Relaxed structures from a DFT study of an O vacancy near the interface of HfO2/SiO2 on Si(110)

They can include metastable forms and reference structures, such as a clean host or a free molecule. Learned potentials proposed many of the starting structures, and made any amorphous part.

A periodic cell (H4Hf34O129Si122), relaxed in r2SCAN:
289
Lattice="10.8885 0 0 0 11.549 0 -0.6497 0.8591 35.8661" pbc="T T T"
Si 2.39 5.852 0.16
Si 6.698 7.973 0.25
Si 2.535 9.863 0.239
Si 6.747 3.96 0.329
Si 8.008 5.997 0.259
Si 1.169 7.909 0.306
Si 7.893 10.034 0.328
Si 1.221 0.227 0.545
Si 6.487 0.374 0.513
Si 8.09 2.048 0.5
Si 2.575 2.136 0.453
Si 1.094 3.941 0.524
Si 3.914 5.965 2.073
Si 5.293 7.91 2.176
Si 3.874 9.804 2.215
Si 5.343 4.072 2.259
Si 9.322 5.98 2.26
Si 10.711 7.916 2.272
Si 9.316 9.854 2.259
Si 5.17 0.209 2.392
Si 10.753 0.172 2.437
Si 9.422 2.1 2.404
Si 3.92 2.184 2.362
Si 10.682 4.057 2.433
Si 2.578 5.992 4.108
Si 6.626 0.191 4.236
Si 7.973 2.124 4.249
Si 6.647 4.077 4.217
Si 7.995 6.001 4.2
Si 1.175 7.897 4.2
Si 6.603 7.897 4.158
Si 2.554 9.8 4.191
Si 7.981 9.813 4.203
Si 1.233 0.192 4.294
Si 2.53 2.164 4.256
Si 1.192 4.094 4.297
Si 5.266 0.208 6.145
Si 3.919 2.145 6.15
Si 5.272 4.072 6.128
Si 3.899 5.988 6.092
Si 9.345 5.997 6.134
Si 5.267 7.9 6.098
Si 10.728 7.902 6.145
Si 3.921 9.822 6.122
Si 9.345 9.819 6.139
Si 10.708 0.203 6.153
Si 9.352 2.139 6.173
Si 10.71 4.078 6.214
Si 1.212 0.207 8.026
Si 7.975 5.996 8.042
Si 6.595 7.902 8.037
Si 6.616 0.217 8.068
Si 2.56 2.144 8.071
Si 7.984 2.146 8.103
Si 1.195 4.063 8.138
Si 6.619 4.067 8.059
Si 2.567 5.977 8.07
Si 1.214 7.914 8.061
Si 2.57 9.834 8.062
Si 7.961 9.822 8.061
Si 9.396 6.01 9.911
Si 10.679 11.75 9.863
Si 9.385 2.141 10.017
Si 3.88 2.155 10.023
Si 5.295 4.046 10.009
Si 3.9 5.952 10.042
Si -0.157 7.931 9.968
Si 5.237 7.902 9.969
Si 3.894 9.841 10.03
Si 9.337 9.833 9.974
Si 5.253 11.769 9.985
Si -0.173 4.088 10.075
Si 1.105 11.763 11.745
Si 6.841 4.035 11.814
Si 8.073 6.012 11.808
Si 6.69 7.897 11.806
Si 2.366 2.189 11.861
Si 1.207 7.888 11.887
Si 8.019 9.844 11.939
Si 6.647 11.783 11.868
Si 8.096 2.068 11.993
Si 2.535 5.973 12.008
Si 2.483 9.863 11.953
Si 1.025 4.094 12.133
Si 5.361 4.119 13.54
Si 5.13 0.429 13.628
Si 3.829 2.352 13.617
Si 5.368 8.056 13.708
Si 4.034 9.934 13.735
Si -0.13 11.735 13.703
Si 4.068 6.035 13.826
Si 9.258 6.014 13.819
Si -0.118 7.815 13.8
Si 9.463 9.736 13.847
Si 9.224 1.92 14.124
Si 10.44 4.013 14.152
O 1.243 11.844 14.671
H 5.865 0.611 14.883
H 8.252 6.229 14.9
O 6.298 8.489 14.997
O 3.273 2.797 15.142
O 5.623 3.968 15.211
O 0.801 7.822 15.199
O 3.498 5.495 15.313
O 8.702 9.468 15.291
O 8.247 1.509 15.413
O 3.734 9.691 15.351
O 0.271 4.236 15.651
Si 4.097 4.046 15.857
Si 7.246 9.336 15.991
Si 1.244 11.541 16.248
O 6.827 10.886 16.296
O 0.396 10.171 16.411
Si 0.871 8.632 16.587
Si 7.657 0.693 16.714
Si 3.397 9.888 16.9
O 0.52 1.188 16.991
O 2.676 11.343 16.962
Si -0.111 4.508 17.187
O 2.36 8.67 17.228
O 9.409 5.379 17.334
O 4.044 3.929 17.446
O 7.22 8.483 17.354
O 6.717 1.653 17.638
O -0.134 8.026 17.674
O 8.87 11.713 17.655
O 10.429 3.18 18.042
O 1.076 5.272 17.983
O 4.519 9.88 18.067
Si 0.491 1.937 18.398
O 7.035 5.82 18.618
Si 8.624 5.694 18.69
O 1.95 2.319 19.007
O 8.983 7.246 19.221
Hf 6.875 7.92 19.18
Si 10.463 7.983 19.243
Si 6.679 2.077 19.253
Hf 3.664 3.684 19.356
Hf 9.139 11.151 19.5
O -0.081 1.014 19.641
Si 1.275 5.557 19.59
Si 4.247 9.487 19.639
O 4.807 7.911 19.676
O 5.044 2.087 19.793
O 2.858 5.568 19.843
O 7.713 9.641 19.838
O 7.361 0.714 20.02
O 8.937 4.8 20.012
O 0.623 7.003 19.972
O 10.365 9.42 19.977
O 2.752 9.79 20.122
O 0.567 4.397 20.458
O 5.029 4.767 20.511
Hf 6.985 4.497 20.73
O 5.253 10.165 20.703
O 6.72 6.685 20.993
Hf 1.626 1.443 21.071
O 2.99 2.946 21.153
Hf 4.496 6.623 21.407
O 9.073 11.266 21.547
Hf 6.935 10.785 21.578
O 3.192 12.009 21.783
Hf 10.098 4.639 21.919
Hf 4.599 2.077 21.96
O 3.091 7.942 22.008
O 0.741 11.173 21.991
O 6.412 3.034 22.062
O 9.556 7.408 22.071
Hf 2.498 9.972 22.132
Hf 10.003 9.405 22.227
O 8.082 5.007 22.501
O 7.798 9.19 22.551
O 5.675 11.993 22.628
O 9.459 2.854 22.68
O 1.021 2.137 22.823
O 3.408 5.556 22.793
Hf 7.738 7.109 22.794
O 0.954 8.752 22.943
O 0.519 5.514 22.997
O 5.613 7.386 23.085
Hf 10.151 0.848 23.225
Hf 1.789 6.951 23.449
O 3.766 2.87 23.724
O 3.8 10.004 23.744
Hf 7.596 2.883 23.756
O 8.245 0.952 23.887
O 9.798 10.458 23.896
O 5.993 4.667 24.433
Hf 4.023 4.802 24.523
Hf 4.888 8.474 24.61
O 6.303 10.105 24.625
Hf 4.984 11.658 24.572
Hf 1.916 2.273 24.736
O 8.342 6.718 24.738
O 6.065 1.857 24.795
O 3.337 7.114 24.827
O 0.199 1.118 25.006
O 3.14 0.748 25.252
O 2.083 4.258 25.261
O 0.69 6.79 25.354
Hf 8.287 10.521 25.411
O 7.973 3.504 25.645
Hf 7.156 5.434 26.003
O 5.871 7.069 25.988
O 9.728 9.204 26.014
Hf 9.803 7.322 26.114
O 8.877 12.018 26.484
O 3.896 5.397 26.637
O 4.517 9.224 26.588
O 5.279 11.793 26.634
Hf 6.455 2.327 26.74
Hf 1.752 5.657 26.795
O 1.604 2.032 26.879
Hf -0.101 12.053 27.046
O 7.38 9.809 27.074
O 4.407 2.55 27.174
O 8.583 6.124 27.322
Hf 3.26 0.779 27.405
O 6.237 4.262 27.393
Hf 4.46 7.324 27.448
O 1.744 10.822 27.37
O 0.144 4.649 27.558
O 2.448 7.531 27.597
Hf 5.733 10.188 27.915
O -0.121 7.393 27.982
Hf 1.119 9.025 28.255
Hf 4.401 4.165 28.409
O 6.809 1.638 28.526
O -0.427 1.74 28.484
O 2.462 4.542 28.468
O -0.502 10.44 28.464
Hf 1.04 3.029 28.697
O 5.349 8.486 28.932
Hf 9.774 5.657 28.971
O 4.904 6.043 29.017
O 4.301 11.422 29.012
O 2.637 1.817 29.256
O 8.028 11.279 29.645
O 8.253 4.608 29.721
Si 9.495 10.618 29.816
Si 7.306 1.146 29.97
O 0.196 4.326 30.125
O 1.733 8.96 30.066
O 4.688 3.278 30.3
O 9.187 9.142 30.294
Hf 4.105 1.126 30.587
O 8.344 2.177 30.627
O 9.746 6.722 30.644
Hf 5.351 7.2 30.627
O 6.03 0.897 30.923
O -0.489 11.45 30.861
O 7.22 7.505 31.035
Si 8.17 3.729 31.067
Si 8.78 7.88 31.191
O 3.987 8.386 31.366
Si 2.392 8.47 31.481
O 0.421 2.289 31.619
Si 0.051 3.877 31.696
Si 5.187 4.029 31.702
O 4.816 5.575 31.699
O 6.785 3.887 31.877
O 1.795 7.017 31.879
Si -0.236 0.874 32.11
O 9.39 4.068 32.106
O 3.277 11.754 32.107
O 1.102 4.638 32.657
O 8.996 8.339 32.729
O 1.985 9.484 32.663
O 4.414 3.081 32.796
O 9.269 1.1 32.913
Si 2.266 11.005 33.126
O 0.842 11.759 33.099
Si 1.284 6.183 33.157
O -0.184 6.62 33.642
Si 9.578 7.68 34.063
Si 4.34 3.05 34.427
Si 8.953 1.152 34.488
O 2.268 6.405 34.45
O 2.743 10.935 34.687
O 8.126 2.491 34.9
O 2.796 3.064 34.906
O 5.102 4.403 34.926
O 8.415 6.889 34.862
H 5.139 8.807 34.93
O 8.178 11.328 34.892
O 5.02 1.683 34.989
O 10.253 8.835 34.978
O -0.515 1.272 35.212
H -0.506 4.625 35.254

A periodic cell (H4Hf34O129Si122, charge +1, net moment 1 μB), relaxed in r2SCAN:
289
Lattice="10.8885 0 0 0 11.549 0 -0.6497 0.8591 35.8661" pbc="T T T"
Si 2.397 5.847 0.164
Si 8.012 5.992 0.246
Si 6.702 7.966 0.245
Si 2.539 9.86 0.248
Si 6.753 3.951 0.317
Si 1.18 7.903 0.312
Si 7.901 10.024 0.323
Si 1.222 0.22 0.547
Si 6.495 0.362 0.511
Si 8.095 2.041 0.499
Si 2.578 2.127 0.453
Si 1.101 3.934 0.52
Si 3.923 5.956 2.071
Si 5.351 4.062 2.25
Si 9.328 5.971 2.248
Si 5.3 7.901 2.172
Si 3.885 9.795 2.216
Si 10.716 7.907 2.271
Si 9.322 9.843 2.255
Si 5.178 0.2 2.389
Si 10.754 0.164 2.435
Si 9.426 2.093 2.402
Si 3.928 2.174 2.358
Si 10.687 4.049 2.428
Si 2.585 5.981 4.103
Si 6.634 0.18 4.234
Si 7.978 2.114 4.245
Si 6.654 4.067 4.209
Si 8.003 5.989 4.191
Si 1.183 7.885 4.197
Si 6.612 7.886 4.152
Si 2.56 9.789 4.187
Si 7.987 9.802 4.199
Si 1.24 0.181 4.288
Si 2.538 2.153 4.252
Si 1.2 4.083 4.29
Si 5.273 0.195 6.141
Si 10.716 0.19 6.146
Si 3.927 2.133 6.145
Si 5.279 4.06 6.121
Si 3.908 5.975 6.085
Si 9.354 5.984 6.125
Si 5.275 7.887 6.092
Si 10.735 7.889 6.14
Si 3.929 9.808 6.117
Si 9.354 9.807 6.132
Si 9.362 2.127 6.165
Si 10.717 4.065 6.206
Si 1.221 0.192 8.018
Si 7.984 5.981 8.033
Si 6.606 7.887 8.028
Si 6.626 0.202 8.063
Si 2.568 2.13 8.066
Si 7.993 2.13 8.093
Si 1.204 4.049 8.13
Si 6.63 4.051 8.051
Si 2.574 5.962 8.061
Si 1.222 7.9 8.056
Si 2.578 9.819 8.056
Si 7.97 9.807 8.054
Si 9.406 5.995 9.902
Si 10.691 11.731 9.857
Si 3.889 2.139 10.018
Si 9.396 2.123 10.002
Si 5.304 4.029 10.001
Si 3.911 5.934 10.03
Si -0.147 7.916 9.964
Si 5.245 7.885 9.957
Si 3.906 9.824 10.022
Si 9.346 9.817 9.966
Si 5.261 11.753 9.98
Si -0.166 4.071 10.064
Si 1.125 11.739 11.735
Si 6.849 4.02 11.807
Si 8.08 5.997 11.797
Si 6.694 7.88 11.797
Si 2.377 2.169 11.858
Si 1.226 7.87 11.88
Si 8.021 9.827 11.927
Si 6.652 11.767 11.867
Si 8.102 2.052 11.972
Si 2.545 5.95 11.993
Si 2.506 9.842 11.951
Si 1.037 4.074 12.118
Si 5.372 4.096 13.538
Si 5.139 0.41 13.635
Si 3.836 2.332 13.62
Si 5.373 8.022 13.698
Si 4.049 9.909 13.743
Si -0.116 11.7 13.686
Si 4.071 6.009 13.81
Si 9.271 5.998 13.804
Si -0.101 7.796 13.787
Si 9.469 9.705 13.824
Si 9.251 1.898 14.081
Si 10.451 3.997 14.128
O 1.246 11.802 14.675
H 5.865 0.622 14.892
H 8.275 6.207 14.896
O 6.307 8.409 15.007
O 3.286 2.777 15.154
O 5.637 3.956 15.216
O 0.798 7.832 15.204
O 3.501 5.48 15.308
O 8.721 9.415 15.282
O 8.274 1.469 15.383
O 3.741 9.662 15.364
O 0.261 4.225 15.647
Si 4.107 4.037 15.846
Si 7.265 9.268 15.967
O 6.843 10.822 16.269
Si 1.242 11.529 16.252
O 0.378 10.173 16.461
Si 7.678 0.626 16.638
Si 0.856 8.63 16.594
Si 3.39 9.872 16.903
O 0.531 1.195 16.985
O 2.675 11.329 16.969
Si -0.134 4.499 17.171
O 9.372 5.357 17.329
O 2.342 8.666 17.25
O 4.061 3.937 17.446
O 7.242 8.448 17.361
O 6.671 1.589 17.541
O -0.159 8.005 17.672
O 8.849 11.705 17.658
O 10.415 3.176 18.043
O 1.037 5.279 17.984
O 4.517 9.879 18.072
Si 0.496 1.943 18.387
Si 8.602 5.661 18.689
O 7.007 5.784 18.676
O 1.945 2.351 19.009
Si 6.552 1.857 19.131
O 8.969 7.205 19.246
Hf 6.878 7.94 19.185
Si 10.443 7.97 19.237
Hf 3.63 3.749 19.341
Hf 9.177 11.131 19.49
O -0.071 1.012 19.631
Si 1.243 5.57 19.584
O 5.06 2.139 19.736
O 4.821 7.945 19.717
Si 4.256 9.521 19.651
O 2.827 5.597 19.828
O 7.713 9.65 19.844
O 7.347 0.722 19.988
O 8.889 4.708 19.989
O 0.601 7.009 19.989
O 10.357 9.415 19.965
O 2.766 9.829 20.148
O 0.546 4.409 20.462
O 5.004 4.797 20.522
O 5.273 10.227 20.687
Hf 6.967 4.631 20.782
O 6.714 6.7 21.031
Hf 1.63 1.467 21.075
O 3.013 2.961 21.136
Hf 4.466 6.662 21.446
O 9.058 11.293 21.522
Hf 6.938 10.803 21.615
O 3.197 12.051 21.814
Hf 10.095 4.643 21.933
Hf 4.589 2.139 22.029
O 6.433 3.064 22.015
O 3.07 7.973 22.02
O 0.733 11.199 21.988
O 9.545 7.447 22.09
Hf 10.011 9.433 22.234
Hf 2.494 10.005 22.155
O 8.079 5.059 22.501
O 7.79 9.221 22.57
O 5.674 12.031 22.631
O 9.451 2.882 22.705
O 1.02 2.171 22.818
O 3.382 5.581 22.805
Hf 7.738 7.158 22.841
O 0.501 5.528 23.007
O 0.947 8.782 22.958
O 5.602 7.424 23.094
Hf 10.15 0.879 23.238
Hf 1.766 6.972 23.47
O 3.764 2.914 23.734
Hf 7.577 2.894 23.763
O 3.794 10.024 23.761
O 8.23 0.969 23.866
O 9.79 10.49 23.888
O 5.984 4.694 24.424
Hf 4.016 4.869 24.562
Hf 4.883 8.5 24.645
O 6.3 10.122 24.619
Hf 4.98 11.675 24.588
O 6.046 1.885 24.784
Hf 1.911 2.303 24.761
O 8.339 6.741 24.752
O 3.335 7.127 24.825
O 0.193 1.15 25.007
O 3.141 0.778 25.256
O 2.083 4.287 25.278
O 0.69 6.808 25.357
Hf 8.284 10.53 25.425
O 7.961 3.522 25.64
Hf 7.153 5.447 26.021
O 5.86 7.081 25.995
O 9.732 9.219 26.002
Hf 9.808 7.339 26.133
O 8.875 12.035 26.477
O 4.525 9.249 26.611
O 5.295 11.814 26.639
Hf 6.436 2.342 26.747
O 3.888 5.428 26.658
Hf 1.74 5.681 26.833
O 1.597 2.047 26.888
O 7.376 9.811 27.069
Hf -0.101 12.067 27.057
O 4.397 2.573 27.174
O 8.579 6.139 27.328
Hf 3.259 0.797 27.425
O 6.225 4.281 27.394
O 1.743 10.843 27.381
Hf 4.467 7.346 27.481
O 0.14 4.655 27.57
O 2.457 7.556 27.612
O -0.101 7.394 27.976
Hf 5.749 10.208 27.95
Hf 1.119 9.045 28.271
Hf 4.396 4.178 28.432
O 6.799 1.679 28.533
O -0.432 1.75 28.489
O 2.457 4.553 28.483
O -0.514 10.447 28.457
Hf 1.033 3.039 28.723
O 5.374 8.501 28.949
Hf 9.764 5.66 28.992
O 4.902 6.056 29.035
O 4.306 11.442 29.016
O 2.638 1.829 29.26
O 8.003 11.293 29.606
O 8.246 4.614 29.733
Si 9.467 10.623 29.804
Si 7.299 1.163 29.97
O 0.188 4.343 30.133
O 1.722 8.97 30.079
O 4.688 3.289 30.306
O 9.132 9.147 30.265
Hf 4.104 1.14 30.612
O 8.344 2.183 30.628
O 9.746 6.746 30.637
Hf 5.35 7.199 30.661
O 6.029 0.903 30.925
O -0.522 11.451 30.851
Si 8.167 3.732 31.081
O 7.217 7.494 31.071
Si 8.773 7.895 31.199
O 3.981 8.395 31.361
Si 2.386 8.469 31.494
O 0.411 2.289 31.587
Si 0.05 3.878 31.705
Si 5.184 4.028 31.72
O 4.81 5.574 31.717
O 6.782 3.887 31.886
O 1.798 7.009 31.875
Si -0.246 0.875 32.099
O 9.389 4.072 32.113
O 3.279 11.742 32.106
O 1.108 4.632 32.658
O 9.024 8.369 32.723
O 1.981 9.478 32.675
O 4.409 3.058 32.79
O 9.268 1.108 32.908
Si 2.262 11.003 33.132
O 0.842 11.759 33.07
Si 1.286 6.18 33.16
O -0.188 6.618 33.624
Si 9.587 7.688 34.06
Si 4.343 3.031 34.43
O 2.27 6.406 34.447
Si 8.961 1.145 34.49
O 2.736 10.944 34.688
O 8.411 6.9 34.839
O 8.139 2.486 34.901
O 2.798 3.049 34.902
O 5.11 4.387 34.91
H 5.141 8.803 34.925
O 8.185 11.321 34.885
O 5.027 1.666 34.984
O -0.62 8.832 34.978
O -0.5 1.255 35.198
H -0.495 4.623 35.247

A periodic cell (H4Hf34O129Si122, charge +2), relaxed in r2SCAN:
289
Lattice="10.8885 0 0 0 11.549 0 -0.6497 0.8591 35.8661" pbc="T T T"
Si 2.389 5.84 0.137
Si 8.01 5.991 0.241
Si 6.686 7.967 0.234
Si 2.54 9.858 0.218
Si 6.741 3.956 0.321
Si 1.164 7.908 0.292
Si 7.886 10.025 0.316
Si 2.57 2.13 0.435
Si 1.213 0.22 0.535
Si 6.475 0.373 0.504
Si 8.091 2.039 0.489
Si 1.08 3.937 0.508
Si 3.904 5.962 2.06
Si 9.316 5.981 2.249
Si 5.29 7.9 2.163
Si 3.864 9.803 2.205
Si 9.31 9.85 2.25
Si 5.344 4.064 2.254
Si 10.716 7.907 2.265
Si 5.164 0.201 2.386
Si 10.755 0.16 2.432
Si 9.418 2.098 2.398
Si 3.911 2.186 2.35
Si 10.685 4.048 2.427
Si 2.581 5.984 4.097
Si 6.595 7.901 4.145
Si 6.616 0.194 4.231
Si 7.972 2.116 4.241
Si 2.532 2.155 4.248
Si 6.64 4.077 4.213
Si 7.995 5.992 4.191
Si 1.169 7.895 4.196
Si 2.553 9.79 4.181
Si 7.978 9.807 4.193
Si 1.227 0.193 4.291
Si 1.191 4.096 4.293
Si 5.265 0.202 6.144
Si 10.705 0.195 6.147
Si 5.273 4.064 6.127
Si 3.893 5.989 6.086
Si 9.339 6 6.127
Si 5.266 7.89 6.09
Si 10.724 7.897 6.138
Si 3.912 9.828 6.118
Si 9.337 9.821 6.131
Si 3.91 2.149 6.151
Si 9.346 2.142 6.171
Si 10.71 4.07 6.209
Si 1.199 0.215 8.025
Si 7.978 5.985 8.04
Si 6.59 7.904 8.029
Si 6.611 0.219 8.071
Si 2.553 2.141 8.071
Si 7.987 2.137 8.104
Si 1.183 4.072 8.142
Si 6.614 4.069 8.06
Si 2.563 5.975 8.065
Si 1.204 7.92 8.054
Si 2.566 9.83 8.06
Si 7.961 9.814 8.056
Si 9.389 6.02 9.917
Si 10.673 11.737 9.865
Si 9.372 2.149 10.031
Si 3.872 2.16 10.026
Si 5.29 4.044 10.009
Si 3.888 5.959 10.039
Si -0.152 7.927 9.969
Si 5.236 7.897 9.962
Si 3.885 9.846 10.031
Si 9.323 9.835 9.978
Si 5.25 11.764 9.986
Si -0.172 4.079 10.089
Si 1.092 11.761 11.748
Si 6.831 4.054 11.811
Si 8.077 6.017 11.82
Si 6.68 7.911 11.8
Si 2.356 2.178 11.851
Si 1.197 7.894 11.896
Si 6.634 11.792 11.878
Si 8.088 2.069 12.007
Si 2.531 5.96 12.01
Si 8.024 9.844 11.952
Si 2.492 9.851 11.962
Si 1.013 4.097 12.152
Si 5.355 4.108 13.543
Si 5.126 0.432 13.643
Si 3.804 2.36 13.618
Si 5.379 8.044 13.716
Si -0.126 11.739 13.713
Si 4.043 6.047 13.837
Si 9.251 6.016 13.833
Si -0.112 7.807 13.821
Si 4.028 9.939 13.766
Si 9.463 9.739 13.868
Si 9.209 1.923 14.137
Si 10.439 4.01 14.173
O 1.247 11.875 14.663
H 5.828 0.689 14.905
H 8.241 6.216 14.912
O 6.323 8.484 14.973
O 3.264 2.801 15.136
O 5.609 3.983 15.202
O 0.812 7.817 15.202
O 3.481 5.487 15.303
O 8.71 9.452 15.3
O 8.236 1.501 15.406
O 3.762 9.652 15.367
O 0.271 4.246 15.651
Si 4.086 4.046 15.873
Si 7.249 9.328 16.005
Si 1.254 11.55 16.244
O 6.821 10.885 16.253
O 0.412 10.174 16.366
Si 0.871 8.637 16.596
Si 7.653 0.678 16.718
Si 3.405 9.884 16.92
O 2.698 11.346 16.924
O 0.526 1.188 16.99
Si -0.117 4.514 17.197
O 2.357 8.676 17.235
O 9.398 5.378 17.321
O 4.039 3.928 17.448
O 7.206 8.478 17.354
O 6.704 1.644 17.623
O 8.866 11.691 17.64
O -0.151 8.047 17.666
O 10.427 3.176 18.029
O 1.07 5.287 17.974
O 4.524 9.889 18.078
Si 0.494 1.938 18.403
O 7.026 5.825 18.609
Si 8.614 5.692 18.684
O 1.951 2.323 19.005
Si 6.656 2.045 19.245
O 8.982 7.24 19.216
Hf 6.872 7.92 19.203
Si 10.455 7.988 19.243
Hf 3.659 3.698 19.378
Hf 9.14 11.146 19.507
O -0.084 1.012 19.634
Si 1.273 5.57 19.586
O 4.809 7.919 19.683
Si 4.255 9.496 19.658
O 5.046 2.096 19.785
O 2.855 5.575 19.831
O 7.714 9.644 19.833
O 7.356 0.715 20.01
O 8.926 4.781 19.994
O 0.631 7.02 19.957
O 10.364 9.427 19.97
O 2.759 9.807 20.129
O 0.559 4.41 20.444
O 5.028 4.776 20.516
Hf 6.985 4.515 20.742
O 5.267 10.171 20.712
O 6.729 6.686 20.991
Hf 1.628 1.436 21.08
O 2.993 2.947 21.152
Hf 4.496 6.634 21.429
O 9.071 11.271 21.541
Hf 6.941 10.789 21.605
O 3.198 12.016 21.798
Hf 10.102 4.639 21.92
Hf 4.598 2.089 21.991
O 3.092 7.95 22.01
O 0.741 11.175 21.989
O 6.42 3.037 22.052
O 9.563 7.412 22.065
Hf 2.503 9.976 22.148
Hf 10.013 9.41 22.232
O 8.086 5.016 22.493
O 7.804 9.19 22.548
O 5.677 12.002 22.633
O 9.462 2.859 22.683
O 1.025 2.142 22.82
O 3.408 5.559 22.794
Hf 7.751 7.116 22.803
O 0.958 8.757 22.95
O 0.523 5.511 22.995
O 5.621 7.39 23.083
Hf 10.153 0.855 23.235
Hf 1.788 6.951 23.458
O 3.77 2.881 23.726
Hf 7.596 2.883 23.761
O 3.807 10.003 23.753
O 8.244 0.953 23.88
O 9.796 10.462 23.893
O 6 4.671 24.428
Hf 4.031 4.82 24.535
Hf 4.899 8.475 24.62
O 6.315 10.104 24.62
Hf 4.992 11.657 24.582
Hf 1.921 2.28 24.743
O 8.353 6.727 24.739
O 6.065 1.862 24.794
O 3.348 7.108 24.824
O 0.202 1.125 25.008
O 3.148 0.754 25.252
O 2.092 4.265 25.267
O 0.697 6.794 25.353
Hf 8.295 10.518 25.422
O 7.98 3.505 25.644
Hf 7.167 5.434 26.005
O 5.877 7.066 25.989
O 9.751 9.215 26.02
Hf 9.813 7.331 26.118
O 8.878 12.023 26.487
O 3.902 5.402 26.644
O 4.531 9.225 26.594
O 5.294 11.792 26.638
Hf 6.464 2.327 26.742
Hf 1.756 5.664 26.804
O 1.609 2.032 26.878
Hf -0.096 12.051 27.049
O 7.391 9.796 27.076
O 4.414 2.55 27.172
O 8.592 6.129 27.323
Hf 3.267 0.779 27.404
O 6.242 4.265 27.39
O 1.751 10.824 27.371
Hf 4.473 7.324 27.456
O 0.149 4.646 27.56
O 2.462 7.538 27.6
Hf 5.748 10.187 27.922
O -0.102 7.386 27.98
Hf 1.131 9.028 28.252
Hf 4.405 4.165 28.404
O -0.416 1.732 28.493
O 6.807 1.65 28.536
O 2.467 4.547 28.472
O -0.496 10.436 28.465
Hf 1.047 3.029 28.689
O 5.361 8.488 28.942
Hf 9.781 5.654 28.967
O 4.914 6.041 29.024
O 4.309 11.42 29.012
O 2.647 1.821 29.253
O 8.032 11.285 29.64
O 8.259 4.611 29.726
Si 9.493 10.613 29.809
Si 7.31 1.151 29.973
O 0.201 4.317 30.129
O 1.739 8.968 30.07
O 4.696 3.277 30.298
O 9.166 9.138 30.282
Hf 4.114 1.124 30.577
O 8.351 2.178 30.636
O 9.762 6.721 30.646
Hf 5.357 7.199 30.63
O 6.037 0.899 30.931
O -0.487 11.431 30.868
Si 8.175 3.731 31.069
O 7.226 7.485 31.056
Si 8.784 7.872 31.179
O 3.993 8.383 31.379
Si 2.399 8.473 31.478
O 0.426 2.282 31.635
Si 0.053 3.869 31.694
Si 5.194 4.032 31.692
O 4.815 5.574 31.709
O 6.79 3.888 31.884
O 1.793 7.021 31.88
Si -0.232 0.864 32.104
O 9.394 4.065 32.114
O 3.274 11.764 32.109
O 1.101 4.632 32.665
O 9.015 8.339 32.721
O 1.991 9.479 32.673
O 4.419 3.081 32.793
O 9.269 1.09 32.908
Si 1.291 6.177 33.145
Si 2.265 11.007 33.112
O 0.835 11.752 33.114
O -0.164 6.62 33.678
Si 9.583 7.678 34.049
Si 4.335 3.046 34.41
O 2.282 6.392 34.448
Si 8.942 1.145 34.47
O 2.748 10.94 34.685
O 8.119 2.486 34.895
O 2.792 3.062 34.901
O 5.092 4.393 34.938
O 8.416 6.888 34.855
H 5.122 8.794 34.921
O 8.155 11.328 34.884
O 5.008 1.68 34.993
O 10.233 8.834 34.991
O -0.543 1.256 35.23
H -0.531 4.601 35.253
